{"compound": "cubic Pt", "space_group": "Fm-3m", "system": "Pt-site Ir impurity at the 60° dislocation (b = 1/2⟨110⟩), b = 1/2⟨110⟩, line direction ⟨110⟩, slip plane (111), defect spacing of 8.3 Å along the line", "method": "PBEsol", "distance from Ir to its nearest atom (in the bulk) [Å]": 2.75, "Löwdin charge of Ir (in the bulk) [e]": 0.16}
{"compound": "Ir interstitial in amorphous SiOCN with an H content of 11%", "system": "charge state q = 0, lowest-energy site per supercell, averaged over supercells", "method": "r2SCAN", "remark": "this method missed its lab check; the glass is a bond-switching model", "distance from Ir to its nearest atom [Å]": 1.85}
{"compound": "interstitial Ir in amorphous Si4O5N2", "system": "charge state q = +1, lowest-energy site per supercell, averaged over supercells", "method": "r2SCAN", "remark": "this method missed its lab check; a learned potential made the glass", "distance from Ir to its nearest atom [Å]": 1.90}
{"compound": "an extra Ir atom in amorphous AlN", "system": "charge +2, mean over cells' lowest sites", "method": "r2SCAN", "remark": "this method missed its lab check; a learned potential made the glass; charge or spin leaves the guest in some cells", "distance from Ir to its nearest atom [Å]": 2.01}